Calculated properties

Within PBE, Zn substituting for Pt in pyrite-type PtBi2 (Pa-3) (25% Zn) is found to have a lattice constant a of 6.882 Å, a mean distance from the doped site to its 6 nearest neighbours of 2.905 Å and a change in volume per atom of 1.885 %.
A Ga_{i}⁰ center in cubic ordered Al0.75Ga0.25As (P-43m) (32-atom simulation cell, with respect to the elemental phases) was studied in PBE+D3 (remark: doubtful: it includes the strain energy of another functional's geometry), where its formation energy equals 2.79 eV.
Within PBEsol, the (110) surface of VNbC2 (P4/mmm) (6.5 Å film) (remark: doubtful: it includes the strain energy of another functional's geometry) is found to have a surface energy of 1.60 J/m2.
Within MACE-MPA-0 (machine-learned potential), trigonal Al2AsInP2 (P3m1) is found to have an elastic constant C44 of 26.32 GPa.
Within PBE0@PBE, the (11-20) surface of GaTaC2 (R3m) (6.9 Å film) is found to have a calculated smallest direct gap of 2.138 eV.
Within PBE0@PBE, a nanosheet of tetragonal F4Pb (I4/mmm) (N = 3 layers) is found to have a calculated smallest direct gap of 5.102 eV.
a (010)-oriented orthorhombic ordered NbAs0.5P0.5 surface (Imm2) (5.1 Å thin film) was studied in r²SCAN+D3(BJ)-ATM, where its density of states within about 0.2 eV of the Fermi level equals 0.910 states/eV per atom.
A nanosheet of Br2Pb was studied in r²SCAN+rVV10, where its highest zone-centre vibration of the computed cell equals 146.2 cm⁻¹.